Calculated properties

According to r2SCAN+rVV10, Pb4S2SeTe [Pm, monoclinic] (+2.25% equibiaxial strain in (100), other strain components zero) has a hole eff. mass (directional harmonic avg.) of 0.309 m_0, an E_strained − E_unstrained of 8.335 meV/atom and an average in-plane stress (tensile positive) of 1.930 GPa.

According to revPBE, LaYAl2O6 [R32, rhombohedral] (-1% (0001) biaxial strain) has a hole eff. mass (directional harmonic avg.) of 1.642 m_0, an E_strained − E_unstrained of 2.881 meV/atom and an average in-plane stress (tensile positive) of -4.368 GPa.

At the DFT (PBEsol) level, CdHgZn2Te4 [R3m, rhombohedral] (remark: doubtful: the gap is so narrow that the bands may be inverted) shows a hole eff. mass (directional harmonic avg.) of 0.072 m_0.

At the PBE+D3(BJ) level, AgBiSCl2 [Cmcm, orthorhombic] shows a hole eff. mass (directional harmonic avg.) of 0.877 m_0.

At the DFT (PBE) level, CdZn3S3Se [Cm] (+1.6% biaxial strain in the (001) plane, other dimensions held) shows a hole eff. mass (directional harmonic avg.) of 0.346 m_0, an E_strained − E_unstrained of 4.759 meV/atom and an average in-plane stress (tensile positive) of 2.057 GPa.

At the DFT (LDA) level, ZrTiO4 [P21/m, monoclinic] (pressure: 9 GPa) (remark: doubtful) shows a hole eff. mass (directional harmonic avg.) of 1.164 m_0.

At the DFT (PBE) level, Ba4CaO5 [I4/mmm, tetragonal] (+1.6% (100) biaxial strain) shows a hole eff. mass (directional harmonic avg.) of 1.121 m_0, an E_strained − E_unstrained of 3.555 meV/atom and an average in-plane stress (tensile positive) of 1.784 GPa.

According to DFT (PBE), BaSrF2Cl2 [Imma, orthorhombic] (-0.5% axial strain in the [010] direction) has a hole eff. mass (directional harmonic avg.) of 1.871 m_0, an E_strained − E_unstrained of 0.122 meV/atom and a stress along the uniaxial loading direction (positive for tension) of -0.252 GPa.

According to AM05, HfTi3O8 [Immm, orthorhombic] has a hole eff. mass (directional harmonic avg.) of 2.311 m_0.

According to PBE+D3(BJ), PbSiN2 [P3m1] (+1% biaxial strain in the (0001) plane) has a hole eff. mass (directional harmonic avg.) of 0.462 m_0, an E_strained − E_unstrained of 3.015 meV/atom and an average in-plane stress (tensile positive) of 3.252 GPa.

At the DFT (LDA) level, BaSrW2O8 [I-4] (remark: doubtful) shows a hole eff. mass (directional harmonic avg.) of 2.381 m_0.

At the rev-vdW-DF2 level, Mo3WTe8 [Imm2, orthorhombic] (-2% (010) biaxial strain) shows a hole eff. mass (directional harmonic avg.) of 0.674 m_0, an E_strained − E_unstrained of 10.21 meV/atom and an average in-plane stress (tensile positive) of -3.259 GPa.

At the PBE+D3 level, Ge2N2O [Imm2, orthorhombic] (+3% axial strain in the [010] direction) shows a hole eff. mass (directional harmonic avg.) of 1.453 m_0, an E_strained − E_unstrained of 5.556 meV/atom and a stress along the uniaxial loading direction (positive for tension) of 4.279 GPa.

At the DFT (PBE) level, lanarkite-type Pb2MoO5 (-2% axial strain in the [010] direction) shows a hole eff. mass (directional harmonic avg.) of 2.192 m_0, an E_strained − E_unstrained of 1.293 meV/atom and a stress along the uniaxial loading direction (positive for tension) of -1.039 GPa.

According to DFT (PBEsol), KAg2PS4 [I-42m, tetragonal] (pressure: 2 GPa) has a hole eff. mass (directional harmonic avg.) of 0.460 m_0.

At the DFT (PBE) level, ScCu4In3O8 [C2/m, monoclinic] (+1.6% (001) biaxial strain) (remark: doubtful) shows a hole eff. mass (directional harmonic avg.) of 2.932 m_0.

At the DFT (PBEsol) level, KLaSn2O6 [P4/mmm, tetragonal] (+2% axial strain in the [001] direction) (remark: doubtful) shows a hole eff. mass (directional harmonic avg.) of 1.991 m_0.

At the DFT (r2SCAN) level, Cd3ZnTe4 [Cm, monoclinic] (-1.5% (001) biaxial strain) shows a hole eff. mass (directional harmonic avg.) of 0.266 m_0, an E_strained − E_unstrained of 3.087 meV/atom and an average in-plane stress (tensile positive) of -0.909 GPa.

According to DFT (PBE), a 2D sheet of WSSe (under an in-plane biaxial strain of +2%) has a hole eff. mass (directional harmonic avg.) of 2.054 m_0, an E_strained − E_unstrained of 11.62 meV/atom and a mean in-plane 2D stress (positive = tensile) of 2.968 N/m.

According to DFT (PBEsol), TiO2-II (+0.8% axial strain in the [001] direction) has a hole eff. mass (directional harmonic avg.) of 1.427 m_0, an E_strained − E_unstrained of 0.480 meV/atom and a stress along the uniaxial loading direction (positive for tension) of 2.108 GPa. In the lab, unstrained TiO2 (anatase, I41/amd) shows a hole mass of 0.8 m_e (298 K).

At the vdW-DF-cx level, YAlO3 [I4/mcm, tetragonal] (remark: doubtful) shows a hole eff. mass (directional harmonic avg.) of 0.970 m_0.

According to DFT (PBEsol), Mg2SnSe3 [Immm, orthorhombic] has a hole eff. mass (directional harmonic avg.) of 0.205 m_0, a modulus of rigidity (Hill average) of 33.02 GPa, a Young's modulus (Voigt–Reuss–Hill average) of 83.79 GPa, a Hill-averaged Poisson ratio of 0.269 and a speed of sound (longitudinal, polycrystalline) of 4.595 km s⁻¹.

At the AM05 level, Ga2AlPAs2 [P3m1, trigonal] (+1.5% (11-20) biaxial strain) shows a hole eff. mass (directional harmonic avg.) of 0.132 m_0.

According to DFT (PBE), La4Y2O9 [R3] (+1% biaxial strain in the (0001) plane, other dimensions held) (remark: doubtful) has a hole eff. mass (directional harmonic avg.) of 3.122 m_0.